compound & system & functional & remark & elastic modulus C44 [GPa] & elastic modulus C55 [GPa] & elastic modulus C66 [GPa] \\
\hline
Pca2₁ HfO$_2$ & (111)-oriented film, ε = -3% (biaxial), monodomain, x1 along the long cell axis, x3 along P referenced to fluorite & LDA & not checked against measurements & 100 & 114 & 158 \\
polar orthorhombic ZrO$_2$ (space group 29) with a cation-site Ti fraction of 6.25% & film orientation (001), biaxial strain 0%, alloy model: one Zr$_{30}$Ti$_2$O$_{64}$ SQS, domain state: single, tensor axes: 1 = long axis, 3 = P direction from the fluorite reference & r2SCAN+rVV10 & not checked against measurements & 83 & 77 & 120 \\
polar orthorhombic HfO$_2$ (space group 29) with a cation-site Si fraction of 6.25% & film orientation (001), biaxial strain -2%, alloy model: one Hf$_{30}$Si$_2$O$_{64}$ SQS, domain state: single, tensor axes: 1 = long axis, 3 = P direction from the fluorite reference & r2SCAN+rVV10 & not checked against measurements & 94 & 81 & 132 \\
polar o-HfO$_2$ co-doped on the cation sublattice with Y (6.25%) and Nb (6.25%) & film orientation (001), biaxial strain 0%, alloy model: one Hf$_{28}$Y$_2$Nb$_2$O$_{64}$ SQS, domain state: single, tensor axes: 1 = long axis, 3 = P direction from the fluorite reference & LDA & not checked against measurements & 93 & 97 & 138 \\
polar o-HfO$_2$ co-doped on the cation sublattice with Sc (9.38%) and P (9.38%) & zero stress, single Hf$_{26}$Sc$_3$P$_3$O$_{64}$ SQS, single domain, axis 1 ∥ long axis, axis 3 ∥ P (fluorite reference) & r2SCAN & not checked against measurements & 79 & 54 & 79 \\
polar o-ZrO$_2$ co-doped on the cation sublattice with La (6.25%) and Ta (6.25%) & film orientation (001), biaxial strain 0%, alloy model: one Zr$_{28}$La$_2$Ta$_2$O$_{64}$ SQS, domain state: single, tensor axes: 1 = long axis, 3 = P direction from the fluorite reference & LDA & not checked against measurements & 82 & 84 & 120 \\
vacancy-compensated Sc-doped Pca2₁ HfO$_2$, Sc on 6.25% of cation sites and vacancies on 1.56% of O sites & film orientation (001), biaxial strain +2%, alloy model: one Hf$_{30}$Sc$_2$O$_{63}$ SQS, domain state: single, tensor axes: 1 = long axis, 3 = P direction from the fluorite reference & r2SCAN & not checked against measurements & 84 & 62 & 100 \\
polar orthorhombic (Pca21) ZrO2 with Ca on 3.12% of the cation sites and compensating vacancies on 1.56% of the O sites & (111) film at -3% biaxial strain, one quasi-random Zr31CaO63 cell, single domain, axis 1 the long one and 3 along the polarization as counted from fluorite & PBEsol & not checked against measurements & 78 & 78 & 111 \\
polar orthorhombic (Pca21) HfO2 with Sc on 12.5% of the cation sites and Ta on 12.5% of the cation sites & stress-free, one quasi-random Hf24Sc4Ta4O64 cell, single domain, axis 1 the long one and 3 along the polarization as counted from fluorite & LDA & not checked against measurements & 93 & 98 & 141 \\
vacancy-compensated Yb-doped Pca2₁ Hf$_{0.5}$Zr$_{0.5}$O$_2$, Yb on 6.25% of cation sites and vacancies on 1.56% of O sites & zero stress, single Hf$_{15}$Zr$_{15}$Yb$_2$O$_{63}$ SQS, single domain, axis 1 ∥ long axis, axis 3 ∥ P (fluorite reference) & HSE06 & not checked against measurements & 88 & 77 & 115 \\
Ta,N-codoped polar orthorhombic Hf$_{0.5}$Zr$_{0.5}$O$_2$ (Pca2₁) with Ta on 6.25% of cation sites and N on 3.12% of anion sites & zero stress, single Hf$_{15}$Zr$_{15}$Ta$_2$O$_{62}$N$_2$ SQS, single domain, axis 1 ∥ long axis, axis 3 ∥ P (fluorite reference) & r2SCAN & not checked against measurements & 91 & 87 & 128 \\
vacancy-compensated Sc-doped Pca2₁ Hf$_{0.5}$Zr$_{0.5}$O$_2$, Sc on 18.8% of cation sites and vacancies on 4.69% of O sites & zero stress, single Hf$_{13}$Zr$_{13}$Sc$_6$O$_{61}$ SQS, single domain, axis 1 ∥ long axis, axis 3 ∥ P (fluorite reference) & r2SCAN+rVV10 & not checked against measurements; the polar phase is strongly distorted; a more distorted form of the stress-free polar phase is lower & 68 & 56 & 82 \\
polar orthorhombic HfO$_2$ (space group 29) with a cation-site Ce fraction of 6.25% & film orientation (111), biaxial strain +1%, alloy model: one Hf$_{30}$Ce$_2$O$_{64}$ SQS, domain state: single, tensor axes: 1 = long axis, 3 = P direction from the fluorite reference & LDA & not checked against measurements & 90 & 88 & 128 \\
polar orthorhombic Hf$_{0.5}$Zr$_{0.5}$O$_2$ (space group 29) with a cation-site C fraction of 6.25% & zero stress, single Hf$_{15}$Zr$_{15}$C$_2$O$_{64}$ SQS, single domain, axis 1 ∥ long axis, axis 3 ∥ P (fluorite reference) & r2SCAN & not checked against measurements & 77 & 73 & 105 \\
polar orthorhombic (Pca21) HfO2 with Sr on 6.25% of the cation sites and compensating vacancies on 3.12% of the O sites, with the dopants filling adjacent cation planes in turn, normal to the polar phase's b axis & stress-free, Hf30Sr2O62 cell, single domain, axis 1 the long one and 3 along the polarization as counted from fluorite & HSE06 & not checked against measurements & 88 & 64 & 106 \\
polar o-HfO$_2$ co-doped on the cation sublattice with La (6.25%) and Nb (6.25%) & film orientation (001), biaxial strain 0%, alloy model: one Hf$_{28}$La$_2$Nb$_2$O$_{64}$ SQS, domain state: single, tensor axes: 1 = long axis, 3 = P direction from the fluorite reference & r2SCAN+rVV10 & not checked against measurements & 92 & 88 & 127 \\
Hf$_{0.5}$Zr$_{0.5}$O$_2$ in the polar orthorhombic Pca2_1 structure with Y replacing 6.25% and Sc replacing 6.25% of the cations, charge-balanced by vacancies on 3.12% of the O sites & zero stress, single Hf$_{14}$Zr$_{14}$Y$_2$Sc$_2$O$_{62}$ SQS, single domain, axis 1 ∥ long axis, axis 3 ∥ P (fluorite reference) & r2SCAN+rVV10 & not checked against measurements; the polar phase is strongly distorted & 62 & 46 & 81 \\
polar orthorhombic (Pca21) Hf0.5Zr0.5O2 with Nb on 12.5% of the cation sites and compensating vacancies on 3.12% of the cation sites & stress-free, one quasi-random Zr14Hf13Nb4O64 cell, single domain, axis 1 the long one and 3 along the polarization as counted from fluorite & LDA & not checked against measurements & 84 & 91 & 129 \\
polar orthorhombic (Pca21) HfO2 with Gd on 12.5% of the cation sites and compensating vacancies on 3.12% of the O sites & (111) film at -2% biaxial strain, one quasi-random Hf28Gd4O62 cell, single domain, axis 1 the long one and 3 along the polarization as counted from fluorite & r2SCAN & not checked against measurements & 82 & 74 & 107 \\
vacancy-compensated Lu-doped Pca2₁ Hf$_{0.5}$Zr$_{0.5}$O$_2$, Lu on 6.25% of cation sites and vacancies on 1.56% of O sites & film orientation (111), biaxial strain +2%, alloy model: one Hf$_{15}$Zr$_{15}$Lu$_2$O$_{63}$ SQS, domain state: single, tensor axes: 1 = long axis, 3 = P direction from the fluorite reference & LDA & not checked against measurements & 77 & 67 & 105 \\
polar orthorhombic ZrO$_2$ (space group 29) with a cation-site Ge fraction of 6.25% & film orientation (001), biaxial strain -3%, alloy model: one Zr$_{30}$Ge$_2$O$_{64}$ SQS, domain state: single, tensor axes: 1 = long axis, 3 = P direction from the fluorite reference & PBEsol & not checked against measurements & 82 & 87 & 135 \\
vacancy-compensated Ga-doped Pca2₁ Hf$_{0.5}$Zr$_{0.5}$O$_2$, Ga on 6.25% of cation sites and vacancies on 1.56% of O sites & film orientation (111), biaxial strain -1%, alloy model: one Hf$_{15}$Zr$_{15}$Ga$_2$O$_{63}$ SQS, domain state: single, tensor axes: 1 = long axis, 3 = P direction from the fluorite reference & LDA & not checked against measurements & 76 & 70 & 112 \\
polar orthorhombic (Pca21) HfO2 with B on 6.25% of the cation sites and compensating vacancies on 1.56% of the O sites & stress-free, one quasi-random Hf30B2O63 cell, single domain, axis 1 the long one and 3 along the polarization as counted from fluorite & r2SCAN+rVV10 & not checked against measurements & 84 & 75 & 116 \\
vacancy-compensated Ga-doped Pca2₁ Hf$_{0.5}$Zr$_{0.5}$O$_2$, Ga on 12.5% of cation sites and vacancies on 3.12% of O sites & film orientation (001), biaxial strain 0%, alloy model: one Hf$_{14}$Zr$_{14}$Ga$_4$O$_{62}$ SQS, domain state: single, tensor axes: 1 = long axis, 3 = P direction from the fluorite reference & PBEsol & not checked against measurements & 67 & 53 & 80 \\